DFT results

| Compound | Case | Functional | Remark | Result |
|---|---|---|---|---|
| O-site vacancy in the amorphous phase of InGaZnO4 | 168-atom sample no. 7, Fermi level at the conduction band minimum, against ½O2 | HSE06 (relaxed in HSE06) | a learned potential made the glass; not checked against measurements | E_form (q = +2, most stable site) 1.91 eV; E_form (q = 0, most stable site) 2.45 eV |
| a-In-Ga-O (In:Ga = 1:2) containing an H_i defect | 180-atom sample no. 5, Fermi level at the conduction band minimum, against ½H2 | HISS | a learned potential made the glass; not checked against measurements | E_form (q = +1, most stable site) -0.43 eV; E_form at the most stable site (q = -1, hydride only for q = -1) 0.19 eV |
| hydrogen interstitial (H_i) in a-In-Ga-Zn-O with In:Ga:Zn = 2:1:3 | 162-atom sample no. 7, Fermi level at the conduction band minimum, against ½H2 | HISS | a learned potential made the glass; not checked against measurements; includes a lasting rearrangement of the glass | most-stable-site formation energy (charge -1, OH plus two adjacent trapped electrons) -0.89 eV |
| O vacancy in amorphous In–Ga–Zn–O with a cation ratio In:Ga:Zn of 10:1:1 | 177-atom sample no. 3, Fermi level at the conduction band minimum, against ½O2 | HISS | a learned potential made the glass; not checked against measurements; corrected for the glass's own relaxation | E_form (q = +2, most stable site) 1.69 eV |
| hydrogen interstitial (H_i) in a-In-Ga-Zn-O with In:Ga:Zn = 4:1:1 | 174-atom sample no. 4, Fermi level at the conduction band minimum, against ½H2 | HSE06 (relaxed in HSE06) | a learned potential made the glass; not checked against measurements | E_form (q = +1, most stable site) -1.53 eV; E_form at the most stable site (q = -1, hydride only for q = -1) 0.69 eV |
| a-In-Zn-O (In:Zn = 1:2) containing an H_i defect | 156-atom sample no. 6, Fermi level at the conduction band minimum, against ½H2 | HISS | a learned potential made the glass; not checked against measurements | E_form (q = +1, most stable site) -0.88 eV; E_form at the most stable site (q = -1, hydride only for q = -1) 0.30 eV |
| O vacancy in amorphous In–Ga–Zn–O with a cation ratio In:Ga:Zn of 1:4:1 | 174-atom sample no. 1, Fermi level at the conduction band minimum, against ½O2 | HSE | a learned potential made the glass; not checked against measurements; corrected for the glass's own relaxation | E_form (q = 0, most stable site) 2.77 eV |
| oxygen vacancy in amorphous In–Zn–O (In:Zn = 2:1) | 168-atom sample no. 2, Fermi level at the conduction band minimum, against ½O2 | HSE06 (relaxed in HSE06) | a learned potential made the glass; not checked against measurements | E_form (q = +2, most stable site) 1.20 eV; E_form (q = 0, most stable site) 2.43 eV |